Simulation summary

WC run on Sc3AlN4 (C2/m, no. 12), ε_biax = +1.5% in the (001) plane, all other strains zero finished: computed smallest direct gap = 1.226 eV